DFT results

CaMg2PBi [P3m1] by PET-OMAD-S+D3(BJ) (machine-learned potential) -> average volume per atom 23.9 Å³/atom
monoclinic La₆AgGa intermetallic [C2/m, no. 12], Zn substitutional on Ag (ZnAg), 1 in 4 by PBEsol -> lattice parameter a 7.511 Å, length of lattice vector b 7.515 Å, c-axis lattice parameter 9.239 Å, average distance from the dopant site to its 8 nearest neighbors 3.177 Å, ΔV_atom/V_atom -0.213 %
cubic MgZrRhIn intermetallic [F4̄3m, no. 216] by sX-LDA -> calculated minimum direct energy gap 1.042 eV, hole effective mass (harmonic mean over directions) 0.788 m_0
Ta2Mo3S10, sheet by TASK -> work function 5.93 eV
tetragonal YCu₄P₂ (yttrium copper phosphide) [P4₂/mnm, no. 136], (001) face, 3.7 Å film by HISS -> work function 3.26 eV
monoclinic LiFeAl₂O₆ (lithium iron aluminum oxide) [C2/m, no. 12], (010) face, 16.8 Å film by HSE06 (remark: not the ground state) -> calculated energy band gap 2.71 eV
tetragonal Mn₂Fe₂Co intermetallic [I4/mmm, no. 139], Mg substitutional on Mn (MgMn), 1 in 10 by HSE06 (remark: doubtful: it includes the strain energy of another functional's geometry) -> substitution energy -1.55 eV
cubic Y₃Cu₃Sb₄ (yttrium copper antimonide) [I4̄3d, no. 220], Ge substitutional on Sb (GeSb), 1 in 16 by r2SCAN -> lattice parameter a 9.553 Å, average distance from the dopant site to its 3 nearest neighbors 2.538 Å, ΔV_atom/V_atom -0.469 %
rhombohedral SrMgPdAg intermetallic [R3m, no. 160], Ni substitutional on Pd (NiPd), 1 in 8 by r2SCAN -> density of states N(E) averaged over approximately EF ± 0.4 eV 0.381 states/eV per atom
ZrVAg [P4/nmm] by MS-B86bl -> density of states N(E) averaged over approximately EF ± 0.2 eV 0.858 states/eV per atom
triclinic MgHg₂STeSe [P1, no. 1] by WC (remark: doubtful: it includes the strain energy of another functional's geometry) -> mixing energy relative to MgHg₂STe₂ and MgHg₂SSe₂ in the Cm structure -7.932 meV atom⁻¹
rhombohedral ErTlSe₂ (erbium thallium selenide) [R3̄m, no. 166] by PBEsol+SOC -> density of states N(E) averaged over approximately EF ± 0.2 eV 1.667 states/eV per atom, largest on-site spin moment 2.504 μB, largest orbital moment magnitude on any atom 3.152 μB
hexagonal WNi₇ intermetallic [P6̄m2, no. 187], Mn substitutional on Ni (MnNi) (site 3 of 3), 1 in 21 by r2SCAN (remark: doubtful: the cells may be in different spin or electronic states, so their differences needn't come from the stated change) -> substitution energy -0.03 eV
rhombohedral SrHfSb₂ (strontium hafnium antimonide) [R3̄m, no. 166] by PET-OMat-S (machine-learned potential) (remark: without LO-TO splitting) -> highest optical phonon frequency at Γ 139 1/cm
Au3Ag4Sn2 [C2/m], (001) surface, 16.7 Å film by r2SCAN+SOC (remark: doubtful: it includes the strain energy of another functional's geometry) -> surface formation energy 0.94 J/m^2
HfZrTi₂Se₈ (hafnium zirconium titanium selenide), 2D sheet by HSE12 -> calculated max. energy gap near EF 0.906 eV, calculated energy gap between occupied and unoccupied states 0.906 eV
CaPb2Br6, S substituting for Br (next to 3 Pb) in a sheet, 1 in 18 by PBEsol -> ionization potential 6.64 eV
LaRh2P2 [P4/nmm], (100) surface, 12.5 Å film by vdW-DF3-opt2 (remark: doubtful: it includes the strain energy of another functional's geometry) -> surface formation energy 1.28 J/m^2
tetragonal CdO (cadmium oxide) [I4/mcm, no. 140], (110) face, 10.8 Å film by N12-SX (remark: doubtful: it includes the strain energy of another functional's geometry) -> surface formation energy 0.62 J/m^2; vs experimental value: CdO (Fm-3m): mean surface energy = 0.5 J/m² (rough surface enthalpy from heat of dissolution of powder, heat of solution calorimetry)
tetragonal VCuGa₂ intermetallic [P4/mmm, no. 123], Ag substitutional on Cu (Ag_Cu), 1 in 8 by HSE06 -> substitution energy 0.86 eV
cubic NbIr₇ intermetallic [Fm3̄m, no. 225], Ni substitutional on Ir (NiIr) (next to 12 Ir), 1 in 28 by HSE06 -> substitution energy 0.39 eV
tetragonal ZrTiAg intermetallic [P4/nmm, no. 129] by HSE06 -> elastic constant C33 186.7 GPa, elastic constant C44 59.43 GPa, Poisson's ratio (Voigt–Reuss–Hill average) 0.316, aggregate compressional wave velocity VP 4.986 km/s, aggregate shear-wave velocity VS 2.588 km/s, Debye temperature from elastic constants 322.3 K
trigonal TaNb₆MoC₄ (tantalum niobium molybdenum carbide) [P3m1, no. 156], neutral antisite Nb on the Mo sublattice (NbMo), 48-atom cell by r2SCAN+SOC -> density of states N(E) averaged over approximately EF ± 0.4 eV 0.388 states/eV per atom
stannite Cu₂CdGeSe₄, Pb substitutional on Cd (PbCd), 1 in 4 by r2SCAN -> lattice parameter a 5.864 Å, c-axis lattice parameter 10.96 Å, average distance from the dopant site to its 4 nearest neighbors 2.891 Å, ΔV_atom/V_atom 2.017 %